First-principles data

crystal, space group, system, method, remark, result
amorphous In-Ga-O with In:Ga = 2:1, -, "O atom (bonded to 3 In and 1 Ga at 2.06 to 2.24 Å), quenched sample no. 4, free of defects", r²SCAN with semicore states, such values missed their lab check; a learned potential made the glass, electric quadrupole coupling constant C_Q of the O-17 nucleus -1.88 MHz
Ta2N, "P-31m, no. 162", "vacancy-mediated migration of Bi, on the Ta sublattice, in a pair with one Ta vacancy", PBEsol on r²SCAN geometries, not checked against measurements; the host rearranges differently round the pair and the lone vacancy, solute–vacancy binding enthalpy at 0 K (positive when the pair is bound) 1.60 eV
B diffusion toward the bulk at the Cu(100) surface, -, "B coverage 1.7 atoms/nm², from the most stable surface site to the most stable subsurface site up to 2.15 Å deep", BEEF-vdW + harmonic transition-state theory on rescaled rev-vdW-DF2 geometries and vibrations, not checked against measurements, decadic logarithm of the 200 °C rate coefficient in s⁻¹ 8.3; decadic logarithm of the 300 °C rate coefficient in s⁻¹ 9.1; decadic logarithm of the 400 °C rate coefficient in s⁻¹ 9.7
SiH3CH3 adsorbed on Si-terminated MnP-type RhSi(011) (axes b < a < c) precovered with 8.8 CH3 per nm², -, A = 1.58 nm², optB88-vdW//rev-vdW-DF2, the same calculation in rev-vdW-DF2 missed its lab check on clean surfaces; the layer rearranges into a lower form than its reference; the search may have missed a lower arrangement of the layer, E_ads (negative if bound) -0.34 eV
a-SiO2/1L-MoS2 heterostructure, -, Si atom (bonded to 3 O at 1.61 to 1.65 Å and 1 Si at 2.43 Å; 1.4 Å from the defect's centre; 7.1 Å into the amorphous SiO2 from the other interface) at an O vacancy (charge 0; 7.6 Å into the amorphous SiO2 from the interface) in a stack, HSE06 on HSE06+D3(BJ) geometries, one small model of the interface, net charge on Si from ground-state IAO population analysis 1.39 e
ZrO2/SiO2 on Si(001), -, O atom (bonded to 2 Si at 1.59 to 1.67 Å with an angle of 139°; 3.5 Å from the defect's centre; 0.8 Å into the amorphous SiO2 from the Si/SiO2 interface at the channel's lower face) at a Si dangling bond (backed by three Si) (charge -1; 0.4 Å into the Si from the Si/SiO2 interface at the channel's lower face) in a stack, HSE06 ΔSCF, atoms' shifts narrowly missed their lab check; one small model of the interface, O 1s CLS vs. the average BE in the interior of the defect-free a-SiO2 layer atop the channel -1.21 eV
tetragonal rutile SnO2, -, "Nb–Zn complex (Nb(Sn)–Zn(Sn)), charge 0, spin 1/2, about Cs symmetry, nucleus: Nb with 6 O at 1.84 to 2.10 Å, part of the defect, 4.91 Å from the atom with the most spin", DD-PBE0 on HSE06 geometries, -, net unpaired spin inside the atomic Voronoi polyhedron 0.000 electrons
"W(110), with half a layer of O in threefold hollows (2×1)", -, "reaction H2O → OH* + H* (dissociative adsorption), 1.13 nm² cell", rev-vdW-DF2//r²SCAN+rVV10, not checked against measurements, "pre-reaction adsorption energy, negative when bound -0.62 eV; energy of reaction, from isolated reactants to product -0.41 eV; reaction energy at the most stable site found, from separated reactants to product -1.58 eV"
reaction MoCp2Cl2* → Mo(cyclo[CCHCHCHCH])CpCl2* + H* on Mo(110) precovered with 6.8 Cl per nm², -, A = 1.75 nm², harmonic transition-state theory on r²SCAN+rVV10//rev-vdW-DF2, "the same calculation in rev-vdW-DF2 missed its lab check on clean surfaces' barriers; an adsorbed state may be short-lived; may be too fast, as any rise to the separated fragments isn't counted", base-10 logarithm of the forward reaction rate constant in s⁻¹ at 200 °C 5.5; base-10 logarithm of the forward reaction rate constant in s⁻¹ at 300 °C 6.7; base-10 logarithm of the forward reaction rate constant in s⁻¹ at 400 °C 7.5
"m-HfO2(-111) bearing 2.3 nm⁻² terminal and 2.3 nm⁻² bridging OH, then with F substituted for OH at 3.1 nm⁻²", -, "recoil ejection of HfF from the surface, HfF (bridging ligands included) given a 22.49 eV kick normal to and out of the surface, 6 Hf-O and 1 F-Hf bonds to the surface, Hf lying 2.66 Å below the top atom, 1.31 nm² lateral cell, 0 K, one MD run, desorbing fragment = kicked atoms with retained ligands, minus any fragments that broke loose", r²SCAN molecular dynamics, "may be off, as the trajectory didn't conserve energy well", peak binding force on the escaping fragment 6.44 eV/Å; height gained by the departing fragment at the maximum pull-back force 0.87 Å
a-Al2O3 (7.2 OH/nm²), -, "surface Al atom (bonded to 4 O, and to N of the adsorbate; 1.7 Å below the adsorbate-free surface's top heavy atom) beside intact adsorbed Mo(NtBu)2(NMe2)2, adsorbate coverage of 0.45 per nm²", PBEsol ΔSCF on r²SCAN+rVV10 geometries, "its lab check passed, but had no case like this; one small patch, and a learned potential made the glass; the surface is metastable, as it has a lower form; at best metastable, as a reacted form is lower; a bond of the surface opens", Al 2p3/2 relative binding energy (substrate line set to zero) 0.35 eV
regular bond between Hf and O near the interface of monoclinic HfO2(001) on non-crystalline SiO2, -, "0.3 Å into the monoclinic HfO2 from interface 1, total charge 0, reaction: Hf-O + H2S → Hf-SH + H-O", HISS, one path at one site in one model; not checked against measurements, energy barrier from the initial state to the transition state 0.85 eV; ETS − EFS 0.62 eV; energy of the final state relative to the initial state 0.23 eV
"Si(111), with one F on each top Si atom", -, "recoil ejection of Si from the surface, kick along the outward normal to the Si atom, which has 4 Si-Si bonds to the surface and lies 2.36 Å below the highest atom, 1.15 nm² cell at 0 K, one trajectory after a recoil of 13.01 eV", r²SCAN molecular dynamics, -, kinetic energy of Si along the surface normal at t = 5.8 fs 11.75 eV; kinetic energy of Si along the surface normal at t = 12.03 fs 9.82 eV; kinetic energy of Si along the surface normal at t = 17.71 fs 8.07 eV; kinetic energy of Si along the surface normal at t = 25.49 fs 5.79 eV; kinetic energy of Si along the surface normal at t = 34.48 fs 4.57 eV; kinetic energy of Si along the surface normal at t = 42.85 fs 3.66 eV
GaAs, "F-43m, no. 216", "As vacancy at the As core of the sessile vacancy-type Frank partial, Burgers vector b = 1/3⟨111⟩, dislocation line ∥ ⟨110⟩, stacking fault plane (111), most stable core found, defect spacing along the line 16.0 Å", HSE06 on r²SCAN geometries, not checked against measurements, "most stable charge state at the dislocation core with the Fermi level at mid-gap 1 e; lowest-formation-energy charge state in the bulk crystal, EF at midgap 1 e; (+3/+1) transition level above the bulk valence band maximum for the defect in bulk material 0.08 eV; (+1/-1) transition level above the bulk valence band maximum for the defect in bulk material 0.80 eV; (-1/-3) transition level above the bulk valence band maximum for the defect in bulk material 1.13 eV"
"Hf0.75Zr0.25O2 with the monoclinic P21/c structure, Mg acceptors on 6.25% of the cation sublattice, O-site vacancies (3.12%) providing charge compensation", -, "zero pressure, one Hf23Zr7Mg2O62 SQS", HSE06 on r²SCAN+rVV10 geometries, not checked against measurements, "E_HOMO − E_HOMO(polar Pca2_1 phase), anion-aligned -0.02 eV; anion-aligned conduction band edge, with the polar Pca21 phase's conduction band edge as zero -0.09 eV"
ordered Ga0.5Al0.5Sb, "P-4m2, no. 115", "substitutional As on the Ga site (As(Ga)), alloy with ordered site occupancies", r²SCAN+rVV10 with HSE06 band edges, -, "ZPL energy for electron capture by the +1 charge state 0.58 eV; Franck-Condon shift dFC for capture of an electron by a center of charge +1 0.08 eV; spectral width of the emission at T = 300 K (e⁻ capture, initial q = +1) 0.16 eV"